DFT results

| crystal | symmetry | method | remark | result |
|---|---|---|---|---|
| hexagonal Sc2MoB6 | P6/mmm | DFT-r2SCAN | - | elastic constant C33 384.7 GPa; elastic constant C44 230.9 GPa; Poisson's ratio (Hill average) 0.133; longitudinal speed of sound in a polycrystal 10.44 km/s; transverse speed of sound in a polycrystal 6.797 km/s; elastic Debye temperature 1052 K |
| MgAl2Se4 | Fd-3m | DFT-HSE06 | - | density 4.220 g/cm³; mean distance to the nearest neighbour 2.551 Å; lattice constant a 10.74 Å; mean distance from the Al site to its 6 nearest neighbours 2.566 Å |
| orthorhombic AlCoIrNi | Pmmm | HISS | doubtful: it relaxed to a cell whose proportions differ from the given one's by over 8% | bulk modulus 178 GPa |
| Sr2IrGe | R3m | DFT-HSE06 | - | density of states within about 0.2 eV of the Fermi level 0.723 states/eV per atom; mean Fermi velocity 4.591 10⁵ m/s |